First-principles data

At the revPBE level, Zn6SeTe5 [P3m1] (remark: doubtful: it includes the strain energy of another functional's geometry) shows an E$_{form}$ of -0.48 eV per atom.

At the PET-OMat-S (machine-learned potential) level, lanthanum tritelluride (LaTe$_3$) [Cmcm] (remark: doubtful: it includes the strain energy of another functional's geometry) shows an E$_{form}$ of -1.06 eV per atom.

At the PBE+D3 level, a sheet of Hg2SiO4 [Fddd] (1 layer) (remark: doubtful: it includes the strain energy of another functional's geometry) shows an E$_{form}$ of -1.13 eV per atom.

At the PET-OMat-S (machine-learned potential) level, TiNbSi$_4$ [F222] shows an E$_{form}$ of -0.55 eV per atom.

According to PBE+D3, In3GaSe2S2 [Pm] (remark: doubtful: it includes the strain energy of another functional's geometry) has an E$_{form}$ of -0.57 eV per atom.

At the PET-OMat-S (machine-learned potential) level, HfTiGe$_2$Si$_2$ [F222] shows an E$_{form}$ of -0.43 eV per atom.

At the DFT-PBE level, cubic Rb2GeF6 [Fm-3m] shows an E$_{form}$ of -2.75 eV per atom.

According to MACE-MPA-0 (machine-learned potential), TiAl$_5$ [P$\bar{6}$2m] has an E$_{form}$ of -0.13 eV per atom.

According to PBE+D3, a freestanding sheet of Bi$_3$Se$_4$ [R$\bar{3}$m] (1 layer) has an E$_{form}$ of -0.27 eV per atom.

At the MS2 level, CsK$_3$I$_2$Br$_2$ [I4/mmm] (remark: doubtful: it includes the strain energy of another functional's geometry) shows an E$_{form}$ of -1.77 eV per atom.

At the DFT (r2SCAN) level, ScB2N3 [C2/m] (remark: doubtful: it includes the strain energy of another functional's geometry) shows an E$_{form}$ of -1.29 eV per atom.

At the PBE+D3(BJ) level, Sb2SeTe2 [R3m] shows an E$_{form}$ of -0.16 eV per atom.